Hf3SnO8 (space group P-4m2) (external pressure of 6 GPa) was studied in r2SCAN, where its a equals 3.536 Å, its c-axis lattice parameter equals 10.34 Å, its density ρ equals 10.04 g/cc, its mean distance to the closest neighbouring atom equals 2.035 Å, its shortest Hf–neighbor distance in the first coordination shell equals 2.032 Å and its distance from Hf to its farthest first-shell neighbor equals 2.036 Å.